When the 24 In atoms in amorphous InGaZnO4 of low density (5.24 g/cm³) (defect-free, quenched sample 6) is calculated with r2SCAN with semicore states (remark: such values missed their lab check, which had only other elements; a learned potential made the glass), the average magnitude of the ¹¹⁵In quadrupole coupling constant C_Q over all In atoms is 236 MHz, the mean absolute ¹¹⁵In quadrupolar coupling constant C_Q over the 16 sites coordinated by 5 O atoms is 259 MHz and the mean absolute ¹¹⁵In quadrupolar coupling constant C_Q over the 8 sites coordinated by 6 O atoms is 190 MHz.